Compound & Symmetry & Case & Functional & Remark & A$_{iso}$(¹¹⁵In) [MHz] & Axial component of the ¹¹⁵In hyperfine tensor, (A∥ − a$_{iso}$)/2 [MHz] \\
\hline
bixbyite In2O3 & Ia-3 & F on O's site next to Zn on In's site, charge +1, spin 1/2, on the In site with 6 O at a mean 2.19 Å, about C1 symmetry, nucleus: In with 6 O at 2.12 to 2.26 Å, 3.86 Å from the atom with the most spin & PBEsol on HSE06 geometries & the isotropic part lacks core polarization & -51.5 & 0.09 \\